DFT results

crystal & symmetry & system & functional & remark & result \\
\hline
Zn4S3O & Cm & +1.2% biaxial strain in the (010) plane & PBEsol+D3 & - & calculated VBM–CBM gap 0.71 eV \\
Ti₂CN & No. 25 & -0.8% [010] uniaxial strain & r2SCAN & - & maximum distance from C to its first-shell neighbors 2.178 angstrom; avg. transverse strain εT 0.150 % \\
LiPSe₂ & No. 9 & biaxial ε∥ = +2.4%, (100) plane & HSE06@PBE & - & calculated VBM–CBM gap 1.81 eV \\
Ti₂SrPbO₆ & No. 99 & - & r2SCAN & doubtful & electron effective mass m* 0.71 m_e \\
GaFe₂PrP & No. 107 & - & LDA & doubtful & heat of formation -0.77 eV atom⁻¹ \\
Al₅PSb₄ & No. 160 & - & PET-OMat-S (machine-learned potential) & - & cell volume per atom 28.2 Å3/atom \\
NaMgAs & P4/nmm & at 1 GPa & HSE06@PBE & - & calculated minimum direct energy gap 1.866 eV \\
TaScSr₂O₆ & No. 15 & biaxial ε∥ = +0.5%, (001) plane & PBEsol & - & cell volume per atom 13.0 Å3/atom \\